O_i in a-In-Ga-Zn-O (In:Ga:Zn = 3:2:1), charge -2, as an oxide ion, with O bonded to Ga at 1.95 Å, Zn at 2.01 Å, In at 2.23 Å, Zn at 2.39 Å
functional: DFT (r2SCAN)
remark: a learned potential made the glass
harmonic wavenumber of the highest localised defect vibration (host immobilised): 539 1/cm
QTAIM charge of that O atom: -1.31 e

gaseous ZrMeF2, name: difluoro(methyl)zirconium
functional: binary-encounter-Bethe (BEB) theory on Hartree-Fock orbitals with an ωB97M-V threshold
remark: not checked against measurements; Hartree-Fock's electronic state may differ from DFT's
maximum total electron ionization cross section σ_max: 8.93 Å²
electron energy at which the ionization cross section peaks: 88 eV

reaction cyclo[C(CH2CH3)CH(O)CHCHCHCH]* → PhEt* + O* on Ru(10-15), PhEt: ethylbenzene
functional: harmonic transition-state theory on r2SCAN+rVV10//rev-vdW-DF2
remark: the same calculation in rev-vdW-DF2 missed its lab check on barriers
200 °C forward rate constant, log10(k/s⁻¹): 10.9
300 °C forward rate constant, log10(k/s⁻¹): 11.4
400 °C forward rate constant, log10(k/s⁻¹): 11.8
log10 of the reverse reaction rate per site in s⁻¹ at unit coverages and 300 °C: -3.4

Al1 Cu1 (C2/m), (100) facet, outer planes as cut: Al/Al/Cu/AlCu at depths of 0.0/0.3/0.5/1.5 Å, axes: 12.1 × 4.1 × 6.9 Å
functional: optB88-vdW//rev-vdW-DF2
remark: not checked against measurements
γ_surf (at mid-range chemical potentials): 1.5 J/m²

palladium silicide (Pd2Si) (P-62m), stoichiometric composition
functional: RPBE + transition-state theory with r2SCAN vibrations
remark: the same calculation in r2SCAN missed its lab check on diffusion in compounds; the vibrations may not be converged with the k-points; a lower path may exist; may depend on the cell's size; the crystal distorts easily, so it may depend on the cell; may be far off, as the crystal is nearly unstable
log10 D of whole formula units (D in cm²/s, net transport, not tracer) at 100 °C, perpendicular to the c axis: -40.2
log10 D of whole formula units (D in cm²/s, net transport, not tracer) at 300 °C, perpendicular to the c axis: -27.5
log10 D of whole formula units (D in cm²/s, net transport, not tracer) at 400 °C, perpendicular to the c axis: -23.8

diamond cubic Si (Fd-3m), interstitial Nb, charge +2, spin 3/2, about Td symmetry, nucleus: Si with 4 Si at 2.35 to 2.44 Å and 1 Nb at 2.79 Å, 2.79 Å from the atom with the most spin, mean of 6 alike
functional: r2SCAN on HSE06 geometries
remark: sensitive to the k-mesh
site spin magnetisation (Voronoi-cell integration): 0.128 electrons

Cu (Fm-3m), Sb on Cu's site at the intrinsic stacking fault on (111)
functional: DFT (r2SCAN)
remark: this method missed its lab check
Δγ per 1% of sites (dilute random solution estimate): -11.0 mJ/m²

gas-phase reaction SiCl3(CH2CH2CH3) + Si(OH)(CH3)(OSiH3)2 → Si(CH3)(OSiH3)2(OSiCl2(CH2CH2CH3)) + HCl, second reactant: a molecular model of a silanol beside a methyl; surface modeled: a low-k organosilicate
functional: ωB97X-D3(BJ)
ΔS of reaction at 1 bar and 298 K: -64.9 J/(mol K)
ZPE correction to ΔH_rxn: -6.5 kJ/mol

CCC* + C* formation from the star isomer of C4* on the Al-terminated (110) surface of Al3Ta, star-C4: three bare carbon atoms around a fourth
functional: optB88-vdW//rev-vdW-DF2
remark: not checked against measurements
ΔEr (each adsorbed species calculated separately): -0.51 eV

gaseous SiH3(dmp), name: (3-dimethylaminopropyl)silane
functional: binary-encounter-Bethe (BEB) theory on Hartree-Fock orbitals with an ωB97M-V threshold
remark: not checked against measurements
σ_ion (total, electron impact, 70 eV): 19.7 Å²
σ_ion (total, electron impact, 100 eV): 19.0 Å²
σ_ion (total, electron impact, 200 eV): 14.9 Å²
σ_ion (total, electron impact, 500 eV): 8.67 Å²
σ_ion (total, electron impact, 1000 eV): 5.23 Å²

polar dissociation of an isolated CHF=CH molecule to C2HF⁺ and H⁻ by electron impact, parent molecule: 2-fluorovinyl radical
functional: ωB97M-V//ωB97X-D3(BJ)
remark: not checked against measurements
0 K thermochemical limit for the reaction: 12.27 eV

Si(001)-(2×1) with spectator H adatoms and a single Sn atom buried directly below the reaction site, reaction Si2H6(g) → SiH3* + SiH3* (dissociative adsorption) at the two atoms of one dimer (bare Si and bare Si), 2.36 nm² simulation cell
functional: r2SCAN+rVV10
remark: this method missed its lab check on barriers
activation energy with respect to the adsorbed reactant: 0.58 eV
ETS relative to separated reactants: 0.10 eV
energy barrier of the reverse step: 2.70 eV
overall activation energy, largest rise from any state to a later one: 0.58 eV

Ru(EtCp)2 adsorbed on hydroxylated monoclinic HfO2(-111), with 2.3 terminal OH and 2.3 bridging OH per nm², molecular adsorption, coverage 0.76 nm⁻²
functional: r2SCAN+rVV10
surface deformation energy: 0.08 eV
adsorbate deformation energy: 0.10 eV
adsorbate-surface interaction energy relative to the deformed fragments: -1.30 eV
nonlocal dispersion contribution to the adsorption energy: -0.72 eV

Si(NMe2)4 adsorbed on hydroxylated α-Al2O3(0001), with 15.3 bridging OH per nm², molecular adsorption, coverage 0.73 nm⁻²
functional: HSE06-D3//r2SCAN+rVV10
remark: not checked against measurements
Ead (negative values indicate attraction to the surface): -1.02 eV

unsaturated bond on a Ga atom bonded to three N atoms, close to the interface of SiO2 on the polar faces of Al0.25Ga0.75N, 0.6 Å into the Al0.25Ga0.75N from interface 1, the metal face, (0001), of Al0.25Ga0.75N against SiO2, total charge 0, reaction: Ga• + H2 → Ga-H + H
functional: r2SCAN+rVV10
remark: one path at one site in one model; the H2 is bound to the site; the released atom ends up bonded, not free; not checked against measurements
relative energy of the initial state (zero: separated neutral dangling bond and H2 gas molecule): -0.38 eV
transition-state energy, ETS, with the bare neutral dangling bond and H2 in the gas phase as the energy zero: 0.85 eV
energy change from the isolated neutral dangling bond and gaseous H2 to the final state: -0.21 eV
reaction energy for infinitely separated reactants and products: 1.26 eV

GaN (wurtzite), Mg content 8.33% and Ta content 4.17% of cation sites, fully relaxed, single Ga42Mg4Ta2N48 SQS, single domain
functional: DFT (LDA)
remark: not checked against measurements
piezoelectric stress coefficient e33: 0.97 C/m2
piezoelectric stress coefficient e31: -0.46 C/m2
piezoelectric stress coefficient e15: -0.31 C/m2
clamped-film piezoelectric coefficient e31,f: -0.74 C/m2

OH-terminated α-cristobalite SiO2(101) bearing 4.9 single Si–OH groups per square nanometer, surface O atom (bonded to Si, and to In of the adsorbate; 0.3 Å below the adsorbate-free surface's top heavy atom) beside the adsorbed product of the step O-InMe2* + H2O → O-InMe(OH)* + CH4 (earlier: InMe3 binds at O-H and loses Me as CH4), surface coverage 0.61 nm⁻²
functional: r2SCAN on r2SCAN+rVV10 geometries
remark: the product may have lower forms
Bader charge on O in the ground state: -1.49 e
QTAIM charge of O in the presence of the core hole, including the hole's charge: -0.84 e

gas-phase dissociation GaF3(OMe2)⁺ (in loosely held pieces) → GaF2(OMe2)⁺ + F
functional: ωB97M-V//ωB97X-D3(BJ)
remark: not checked against measurements
dissociation energy at 0 K: 1.90 eV

Ti5Si3 (P63/mcm), Ti vacancy, the 4d Ti site
functional: RPBE + defect scattering theory
remark: not checked against measurements; only the initial slope, as a whole at.% may add far less
Δρ0,avg/c in the dilute limit: 103 μΩ cm per at.%

w-aluminum nitride, S-on-N substitution, charge state +1, free-carrier scattering neglected, defect concentration 1 × 10²⁰ cm⁻³, directionally averaged
functional: r2SCAN + T-matrix and Boltzmann transport
remark: this method missed its lab check on dopants that give free carriers; the defect's scattering is probably a little low
κL (300 K, defect IFC perturbation only): 226 W/(m·K)

bare W(110), reaction SiMe3Cl → C3H8ClSi* + H* (by C-H scission; SiMe3Cl = chlorotrimethylsilane), 1.13 nm² cell
functional: optB88-vdW//r2SCAN+rVV10
remark: not checked against measurements
adsorbed-product state energy with respect to the isolated reactants: -1.33 eV

amorphous InGaZnO4 of low density (5.53 g/cm³), O atom (bonded to 1 In and 2 Ga; 2.89 Å from the defect) at an O vacancy holding one H (charge -1; as H on metal; the missing O was bonded to 1 In, 1 Ga and 1 Zn; nearest metals Ga at 1.8 Å, Zn at 1.9 Å, In at 2.6 Å, Ga at 2.8 Å and Ga at 3.4 Å)
functional: HSE06 on r2SCAN geometries
remark: such values missed their lab check; a learned potential made the glass; metals trap two of the electrons, and in HSE06 such forms are almost never as stable as charge +1
C_Q(¹⁷O): 6.40 MHz

Co(CO)3 + SiH2Cl2 → Co(SiH2Cl)Cl(CO)3 (gas phase, oxidative addition)
functional: transition-state theory with Eckart tunneling on ωB97M-V//ωB97X-D3(BJ)
remark: this method missed its lab check on rates; may be far slower at low pressure
log₁₀ of the second-order rate constant (cm³ molecule⁻¹ s⁻¹) in the infinite-pressure limit at 100 °C: -15.9
log₁₀ of the second-order rate constant (cm³ molecule⁻¹ s⁻¹) in the infinite-pressure limit at 200 °C: -15.6
log₁₀ of the second-order rate constant (cm³ molecule⁻¹ s⁻¹) in the infinite-pressure limit at 300 °C: -15.5
log₁₀ of the second-order rate constant (cm³ molecule⁻¹ s⁻¹) in the infinite-pressure limit at 400 °C: -15.3

IrAl (Pm-3m), free-standing 0.96 nm diameter [111] nanowire, 28 atoms per repeat, as Al14Ir14, 300 K, current along the wire
functional: RPBE on rescaled r2SCAN geometries
remark: not checked against measurements; functionals differ widely on its moments; the k-mesh may miscount a channel
ballistic conductance for a Fermi level shift of -0.2 eV: 4.46 G₀
ballistic conductance for a Fermi level shift of -0.1 eV: 5.81 G₀
ballistic conductance for a Fermi level shift of +0.1 eV: 3.30 G₀
ballistic conductance for a Fermi level shift of +0.2 eV: 4.65 G₀